CsTcH2F8 (space group P-1) was studied in r2SCAN, where its modulus of the technetium nuclear quadrupole coupling e²Qq/h equals 36.9 MHz, its highest zero-field quadrupole resonance frequency of the Tc nuclei equals 6.14 MHz, its main component V<sub>zz</sub> of the EFG tensor at H equals 3.41 ×10²¹ V/m², its η of the EFG at H equals 0.02, its modulus of the hydrogen nuclear quadrupole coupling e²Qq/h equals 0.236 MHz and its highest zero-field quadrupole resonance frequency of the H nuclei equals 0.178 MHz.
Within r2SCAN+rVV10, Y4SbTe7 (space group P-4m2) is found to have a 4d-projected electron count per Y site in the occupied bands of 2.0, a 5s-projected electron count per Sb site in the occupied bands of 1.7, a band center ε_5s − E<sub>F</sub> of occupied Sb states of -9.26 eV, a 5p-projected electron count per Sb site in the occupied bands of 3.4, a band center ε_5p − E<sub>F</sub> of occupied Sb states of -3.12 eV and a 5s-projected electron count per Te site in the occupied bands of 1.8.